First-principles data

CuPSe3 (space group C2/m, #12) | r2SCAN+rVV10 shifted to the HSE06 gap | calculated onset above band gap 0.11 eV | onset of direct absorption at 10 per μm 1.04 eV | direct absorption at 589 nm 30 per μm | efficiency of an ideal solar cell 0.5 μm thick by direct absorption 26.7 %
LiMgHf2Rh4 (space group R-3m) | r2SCAN | mean Bader charge (Li) 0.85 e | mean Bader charge (Mg) 1.58 e | mean Bader charge (Hf) 1.65 e | mean Bader charge (Rh) -1.43 e
Na3Ca2RhO6 (space group C2/m) | r2SCAN + SOC | orbital moments (spins along [0.96 0 1], Rh) 0.107 μB | orbital moments (spins along b, Rh) 0.102 μB
C6H20CuMnO16 (space group P-1) | HSE06 | sizes of the largest moments within atomic spheres (Mn) 4.29 μB | sizes of the largest moments within atomic spheres (Cu) 0.78 μB
KNiCoCl6 (space group P312) | r2SCAN+U+rVV10 | electron mass (in the ab plane) 16 m_e | electron mass (along c) 14 m_e
LaPd6Zn (space group P4/mmm, #123) | r2SCAN | volume 16.6 Å³ per atom
Nb2FePt (space group P4/mmm) | r2SCAN | states at the Fermi level 0.66 per eV per atom
NaMnInBr4 (space group P2_1/m, #11) | HSE06 | calculated band gap 3.80 eV